Simulation summary

Al2Re10W3V5 in I4/mmm, (1 1 8) surface by r2SCAN meta-GGA → surface energy σ 3.51 J/m^2
SF8 in C2/m, (0 0 1) surface by r²SCAN+rVV10 → surface energy σ 0.07 J/m^2
MgBi2Te4 in C2/m, (0 0 1) surface by r²SCAN+rVV10 → surface energy σ 0.24 J/m^2
VZnBiCaO6 in Pnma, (1 0 1) surface by r2SCAN meta-GGA → surface energy σ 0.73 J/m^2
Fe2VSc in Fm-3m, (2 1 0) surface by r2SCAN meta-GGA → surface energy σ 1.88 J/m^2
Pt3Ni2Mn in P4/mmm, (1 0 3) surface by r2SCAN meta-GGA → surface energy σ 2.11 J/m^2
Pa2GeO6 in P-1, (001) surface by r2SCAN meta-GGA → surface energy σ 0.09 J/m^2
Mn3B in Cmcm, (0 2 1) surface by r2SCAN meta-GGA → surface energy σ 2.22 J/m^2
B6AsP5 in C2, (11-1) surface by r2SCAN meta-GGA (remark: may be polar) → surface energy σ 2.22 J/m^2
ScHf5Pd16Si7 in I4mm, (103) surface by r2SCAN meta-GGA → surface energy σ 1.85 J/m^2
PtMo2N in P63/mmc, (0001) surface by r2SCAN meta-GGA → surface energy σ 2.28 J/m^2
W2HfO6 in Pnma, (1 0 1) surface by r2SCAN meta-GGA → surface energy σ 1.75 J/m^2
Re3W3V2Zr4 in R-3m, (02-21) surface by r2SCAN meta-GGA → surface energy σ 3.17 J/m^2
In2Ge2O7 in Fd-3m, (3 3 1) surface by r2SCAN meta-GGA (remark: may be polar) → surface energy σ 1.61 J/m^2
Ta2O5 in P6/mmm, (0001) surface by r2SCAN meta-GGA → surface energy σ 0.72 J/m^2
SiTe4O4F20 in I-4, (130) surface by r²SCAN+rVV10 → surface energy σ 0.08 J/m^2